According to r2SCAN+SOC, SrAgIn (Imm2) has a DOS within ~0.4 eV of EF of 0.511 states/eV per atom.
At the r2SCAN meta-GGA level, tetragonal V2Ru3In (P4/mmm, No. 123) shows a DOS within ~0.4 eV of EF of 0.948 states/eV per atom.
According to SCAN+rVV10, monoclinic ordered Al0.25In0.5Ga0.25P0.25Sb0.75 (Pm, No. 6) has a DOS within ~0.4 eV of EF of 0.093 states/eV per atom and an excess enthalpy over a mechanical mixture of Amm2 In3GaPSb3 and Amm2 Al3GaPSb3 of 13.51 meV atom⁻¹.
At the vdW-DF3-opt1 level, monoclinic ordered CaZnSi0.5Ge0.5 (C2/m, No. 12) shows a DOS within ~0.4 eV of EF of 0.277 states/eV per atom.
At the WC level, VCuAs (P4/nmm) shows a DOS within ~0.4 eV of EF of 0.590 states/eV per atom.
According to LDA (VWN), rhombohedral ordered Cd0.75Hg0.25SbP (R3m, No. 160) (remark: doubtful) has a DOS within ~0.4 eV of EF of 0.382 states/eV per atom.
According to SOGGA, tetragonal VTaNbC3 (P4mm, No. 99) has a DOS within ~0.4 eV of EF of 0.445 states/eV per atom.
At the PBEsol+SOC level, FePt (Fddd) shows a DOS within ~0.4 eV of EF of 0.977 states/eV per atom, a maximum site-projected spin moment of 2.875 μ_B and a magnitude of the largest atomic orbital magnetic moment of 0.077 μ_B. In experiments on FePt (chemically ordered), the ordered moment is 2.8 μB (for Fe, neutron diffraction).
At the MS-PBEl level, Sc6TaNbO2 (Fm-3m) shows a DOS within ~0.4 eV of EF of 1.126 states/eV per atom.
According to rev-vdW-DF2, orthorhombic Cd3Pd3Zn2 (Immm, No. 71) has a DOS within ~0.4 eV of EF of 0.282 states/eV per atom.
At the r2SCAN+D3(BJ)-ATM level, tetragonal SrRhSn (P4/nmm, No. 129) shows a DOS within ~0.4 eV of EF of 0.708 states/eV per atom.
At the r2SCAN+SOC level, monoclinic Ca2LaN2 (C2/m, No. 12) shows a DOS within ~0.4 eV of EF of 0.172 states/eV per atom.
According to OFR2, tetragonal Y2Hf2Ru3Ir (I4mm, No. 107) has a DOS within ~0.4 eV of EF of 0.308 states/eV per atom.
According to GGA-PBEsol, orthorhombic PtPd2Zn (Pmmm, No. 47) has a DOS within ~0.4 eV of EF of 0.826 states/eV per atom, a Voigt–Reuss–Hill shear modulus of 51.54 GPa, an aggregate Young's modulus Y (VRH) of 142.6 GPa, a maximum zone-centre vibrational frequency of the computational cell of 251.4 cm^-1, a Voigt-Reuss-Hill Poisson ratio ν_VRH of 0.383 and a longitudinal wave speed cL in a polycrystal of 4.457 km/s.
At the HISS level, IrAgSn4 (P4/mmm) shows a DOS within ~0.4 eV of EF of 0.354 states/eV per atom.
At the HSE06 hybrid DFT level, La2Y2BiSb (Imma) shows a DOS within ~0.4 eV of EF of 0.658 states/eV per atom and an excess enthalpy over a mechanical mixture of P4/nmm LaYBi and P4/nmm LaYSb of 2.100 meV atom⁻¹.
At the r2SCAN meta-GGA level, Hf4Sn2Bi5Sb (Fmm2) shows a DOS within ~0.4 eV of EF of 0.387 states/eV per atom, a maximum zone-centre vibrational frequency of the computational cell of 182.7 cm^-1 and an excess enthalpy over a mechanical mixture of P-4m2 Hf2SnSb3 and P-4m2 Hf2SnBi3 of 11.84 meV atom⁻¹.
According to revTPSS, tetragonal ordered LaW2Si0.5Ge1.5C (I4mm, No. 107) (-1.6% uniaxial strain along [110]) has a DOS within ~0.4 eV of EF of 0.454 states/eV per atom.
According to WC, cubic niobium(IV) oxide (Pa-3, No. 205) has a DOS within ~0.4 eV of EF of 0.833 states/eV per atom.
According to r2SCAN meta-GGA, orthorhombic NbVSe5 (Pnma, No. 62) has a DOS within ~0.4 eV of EF of 0.390 states/eV per atom.
At the TM level, tetragonal TiTaSi (I4/mmm, No. 139) shows a DOS within ~0.4 eV of EF of 0.594 states/eV per atom.
According to AM05, orthorhombic TaVIr2O8 (Immm, No. 71) has a DOS within ~0.4 eV of EF of 0.415 states/eV per atom, a spin polarisation near the Fermi level of 30.09 % and a maximum site-projected spin moment of 1.032 μ_B.
According to optPBE-vdW, paramontroseite vanadium(IV) oxide (Pnma, No. 62) (-1% biaxial strain in the (001) plane) has a DOS within ~0.4 eV of EF of 0.512 states/eV per atom, a spin polarisation near the Fermi level of 90.54 %, a maximum site-projected spin moment of 1.030 μ_B, an elastic strain energy of 1.500 meV atom⁻¹ and a mean in-plane stress (negative in compression) of -2.057 GPa.
According to LDA+SOC, tetragonal ordered MnFe2Al1.5In1.5 (I4/mmm, No. 139) has a DOS within ~0.4 eV of EF of 1.093 states/eV per atom, a maximum site-projected spin moment of 2.586 μ_B and a magnitude of the largest atomic orbital magnetic moment of 0.086 μ_B.
According to rSCAN, monoclinic ordered Si1.5Sn0.5C (Cm, No. 8) has a DOS within ~0.4 eV of EF of 0.072 states/eV per atom.
According to HSE06 hybrid DFT, Gd3AlO (P-4m2) has a DOS within ~0.4 eV of EF of 0.437 states/eV per atom and a maximum site-projected spin moment of 7.113 μ_B.
At the r2SCAN+SOC level, tetragonal FeBe3 (P4/mmm, No. 123) (+1.6% uniaxial strain along [110]) (remark: not the ground state) shows a DOS within ~0.4 eV of EF of 0.381 states/eV per atom, a maximum site-projected spin moment of 1.636 μ_B and a magnitude of the largest atomic orbital magnetic moment of 0.026 μ_B.
According to rVV10, trigonal HfSSe (P3m1, No. 156) (on the lattice of MoSSe) has a DOS within ~0.4 eV of EF of 0.524 states/eV per atom.
At the HSE06+D3(BJ) level, 1T-silicon ditelluride (remark: doubtful) shows a DOS within ~0.4 eV of EF of 0.297 states/eV per atom.
According to r2SCAN meta-GGA, orthorhombic Mg2Ga2PN (Imma, No. 74) has a DOS within ~0.4 eV of EF of 0.181 states/eV per atom and a maximum zone-centre vibrational frequency of the computational cell of 711.0 cm^-1.
At the WC level, tetragonal Ti3MoCuNi (I4/mmm, No. 139) shows a DOS within ~0.4 eV of EF of 1.119 states/eV per atom.
At the LDA+SOC level, face-centered cubic gold shows a DOS within ~0.4 eV of EF of 0.343 states/eV per atom.